DFT results

- ScRuGa (space group P-62m): DFT (r2SCAN) volume-specific absorption cross-section σ_abs/V of a small sphere in H₂O (400–700 nm) 11 μm²/μm³, volume-specific absorption cross-section σ_abs/V of a small sphere in H₂O (700–1350 nm) 4.2 μm²/μm³
- Nb3V8Pt (space group R3m): DFT (r2SCAN) volume-specific absorption cross-section σ_abs/V of a small sphere in H₂O (400–700 nm) 11 μm²/μm³, volume-specific absorption cross-section σ_abs/V of a small sphere in H₂O (700–1350 nm) 3.2 μm²/μm³
- InBa2O (space group Cmcm): r²SCAN+rVV10 volume-specific absorption cross-section σ_abs/V of a small sphere in H₂O (400–700 nm) 29 μm²/μm³, volume-specific absorption cross-section σ_abs/V of a small sphere in H₂O (700–1350 nm) 7.6 μm²/μm³
- Sn4Ag3RhSr2 (space group P-4m2): DFT (r2SCAN) volume-specific absorption cross-section σ_abs/V of a small sphere in H₂O (400–700 nm) 28 μm²/μm³, volume-specific absorption cross-section σ_abs/V of a small sphere in H₂O (700–1350 nm) 4.8 μm²/μm³
- BiSr3Te4 (space group I4/mmm): r²SCAN+rVV10 volume-specific absorption cross-section σ_abs/V of a small sphere in H₂O (400–700 nm) 4.6 μm²/μm³, volume-specific absorption cross-section σ_abs/V of a small sphere in H₂O (700–1350 nm) 28 μm²/μm³
- Al6Hf6N (space group Fd-3m): DFT (r2SCAN) volume-specific absorption cross-section σ_abs/V of a small sphere in H₂O (400–700 nm) 12 μm²/μm³, volume-specific absorption cross-section σ_abs/V of a small sphere in H₂O (700–1350 nm) 5.1 μm²/μm³
- CuIrLaSi2 (space group I-4m2): DFT (r2SCAN) volume-specific absorption cross-section σ_abs/V of a small sphere in H₂O (400–700 nm) 19 μm²/μm³, volume-specific absorption cross-section σ_abs/V of a small sphere in H₂O (700–1350 nm) 7.7 μm²/μm³
- Zn5Au3Ca2 (space group P-4m2): DFT (r2SCAN) volume-specific absorption cross-section σ_abs/V of a small sphere in H₂O (400–700 nm) 26 μm²/μm³, volume-specific absorption cross-section σ_abs/V of a small sphere in H₂O (700–1350 nm) 3.1 μm²/μm³
- SnGaCo (space group F-43m): DFT (r2SCAN) volume-specific absorption cross-section σ_abs/V of a small sphere in H₂O (400–700 nm) 13 μm²/μm³, volume-specific absorption cross-section σ_abs/V of a small sphere in H₂O (700–1350 nm) 7.7 μm²/μm³
- ordered Ba0.25Sr0.75In (space group P4/mmm): DFT (r2SCAN) volume-specific absorption cross-section σ_abs/V of a small sphere in H₂O (400–700 nm) 28 μm²/μm³, volume-specific absorption cross-section σ_abs/V of a small sphere in H₂O (700–1350 nm) 6.9 μm²/μm³
- ζ-Zn13Co: DFT (r2SCAN) volume-specific absorption cross-section σ_abs/V of a small sphere in H₂O (400–700 nm) 7.1 μm²/μm³, volume-specific absorption cross-section σ_abs/V of a small sphere in H₂O (700–1350 nm) 3.0 μm²/μm³
- RbAu4Ga4 (space group I4/m): DFT (r2SCAN) volume-specific absorption cross-section σ_abs/V of a small sphere in H₂O (400–700 nm) 13 μm²/μm³, volume-specific absorption cross-section σ_abs/V of a small sphere in H₂O (700–1350 nm) 4.0 μm²/μm³
- BiSn2Y (space group P4/mmm): r²SCAN+rVV10 volume-specific absorption cross-section σ_abs/V of a small sphere in H₂O (400–700 nm) 11 μm²/μm³, volume-specific absorption cross-section σ_abs/V of a small sphere in H₂O (700–1350 nm) 2.6 μm²/μm³
- In7Au2Sr3 (space group R-3m): DFT (r2SCAN) volume-specific absorption cross-section σ_abs/V of a small sphere in H₂O (400–700 nm) 18 μm²/μm³, volume-specific absorption cross-section σ_abs/V of a small sphere in H₂O (700–1350 nm) 3.9 μm²/μm³
- Pb3Ba9N2 (space group P-3m1): DFT (r2SCAN) volume-specific absorption cross-section σ_abs/V of a small sphere in H₂O (400–700 nm) 16 μm²/μm³, volume-specific absorption cross-section σ_abs/V of a small sphere in H₂O (700–1350 nm) 4.5 μm²/μm³
- SrSn3 (space group R-3m): DFT (r2SCAN) volume-specific absorption cross-section σ_abs/V of a small sphere in H₂O (400–700 nm) 13 μm²/μm³, volume-specific absorption cross-section σ_abs/V of a small sphere in H₂O (700–1350 nm) 2.9 μm²/μm³